crystal	space group	system	theory	defect formation energy [eV]
InAl5P2Sb4	P1	neutral P-on-Al antisite (site 5 of 5), 36-atom cell, from the pure elements	r2SCAN meta-GGA	2.26